Calculated properties

compound, symmetry, system, method, remark, CBM depth below vacuum [eV]
NbBaF7, "P21/m, monoclinic", "(10-1) surface, terminated by F over 2 F, from the bulk band edges", HSE06, -, 3.89
calcite-type VBO3, -, "(10-11) surface, terminated by a half layer of BO over O, from the bulk band edges", HSE06, -, 4.33
VS, "P63/mmc, hexagonal", "(10-12) surface, terminated by S over 2 V, from the bulk band edges", r2SCAN, -, 3.05
BaFeF4, Cmc21, "(110) surface, ending in F over Ba, from the bulk band edges", r²SCAN+U, -, 0.38
Al10Ge2O19, "Cmc21, orthorhombic", "(110) surface, terminated by AlO2 over AlO, AlO2 and AlO2, from the bulk band edges", r2SCAN, -, 3.93
Zr4YO9, "P1, triclinic", "(10-1) surface, terminated by 2 O over 2 O and Zr, from the bulk band edges", r2SCAN, -, 2.80
MgZn2O3, Imm2, "(132) surface, ending in MgZn2O3 over MgZn2O3, from the bulk band edges", HSE06, -, 3.59
Ba2Mg12Sn7, P-3, "(0001) surface, ending in BaMg6Sn3 over Sn, from the bulk band edges", r2SCAN, -, 3.36
MgTi2P3O12, "R-3c, rhombohedral", "(10-14) surface, terminated by O over TiO, from the bulk band edges", r2SCAN, -, 4.35
Cd4HgTe5, "R3m, rhombohedral", "(01-120) surface, terminated by Cd4HgTe5 over Cd4HgTe5, from the bulk band edges", r²SCAN+rVV10, -, 4.72
VFeO4-II, -, "(010) surface, terminated by a half layer of Fe over 2 O, from the bulk band edges", r²SCAN+U, -, 6.01
BiNiTeO6, P-31c, "(10-12) surface, ending in 2 O over 2 O and NiTe, from the bulk band edges", HSE06, -, 5.63
Na(CH4ON2)Cl·H2O, "C2, monoclinic", "(100) surface, terminated by H over H and N, from the bulk band edges", r²SCAN+rVV10, -, 0.14
MgBeS2, I-42d, "(102) surface, ending in S over Mg2Be2S2, from the bulk band edges", HSE06, -, 2.86
InAgTeSe, "Cc, monoclinic", "(110) surface, terminated by Ag over Te, from the bulk band edges", r²SCAN+rVV10, -, 4.73
Ag2SiO3, P212121, "(010) surface, ending in Ag over O and AgSi, from the bulk band edges", r2SCAN, -, 5.11
CoMnO3, R-3, "(10-14) surface, ending in O over 2 O, from the bulk band edges", r²SCAN+U, -, 5.26
NbCsB2O6, "Pmn21, orthorhombic", "(110) surface, terminated by B over 2 O, from the bulk band edges", r2SCAN, -, 2.60
HgCdO2, C2/m, "(100) surface, ending in O over HgCd, from the bulk band edges", r2SCAN, -, 5.01
BaBi2Ta2O9, I4/mmm, "(001) surface, ending in 2 O over Ta, from the bulk band edges", r2SCAN, -, 4.04
CdC12N2H10Br2, "P-1, triclinic", "(1-11) surface, terminated by 2 H over CdC12N2H6Br2, from the bulk band edges", HSE06, -, 3.63
AlGaSb2, "R3m, rhombohedral", "(11-20) surface, terminated by AlGaSb2 over AlGaSb2, from the bulk band edges", r²SCAN+rVV10, -, 4.16
Bi2GdO4Cl, "P4/mmm, tetragonal", "(102) surface, terminated by O over O and Bi, from the bulk band edges", r2SCAN, -, 4.21
IrMn2Ba3O9, "R-3m, rhombohedral", "(10-11) surface, terminated by a half layer of BaO over Ba, from the bulk band edges", HSE06, -, 2.51
Cd3O2S, "Cc, monoclinic", "(010) surface, terminated by CdO over S, from the bulk band edges", r2SCAN, -, 5.75
γ-V2CoO6, -, "(110) surface, terminated by O over a half layer of O, O, V and V2O2, from the bulk band edges", r²SCAN+U, -, 6.21
Cu2Ba4O7, "P21/c, monoclinic", "(001) surface, terminated by O over Ba, O and Cu, from the bulk band edges", HSE06, -, 2.71
ZnCa3O4, "P4/mmm, tetragonal", "(111) surface, terminated by a half layer of CaO over CaO and ZnO, from the bulk band edges", r2SCAN, -, 1.25
perovskite HfSrS3, "Pnma, orthorhombic", "(001) surface, terminated by 2 S over S, from the bulk band edges", HSE06, -, 4.18
ZnCd3O4, "Pmn21, orthorhombic", "(100) surface, terminated by CdZnO2 over O, from the bulk band edges", r2SCAN, -, 5.90
MoNdBa2O6, "P-1, triclinic", "(100) surface, terminated by a half layer of Nd over O, from the bulk band edges", r²SCAN+U, "The ionisation energy lies outside the usual range, so it may be wrong; 4f levels left out", 0.54
Li4Sr3Si2N6, C2/m, "(110) surface, ending in half a plane of Sr over N, from the bulk band edges", HSE06, -, -0.97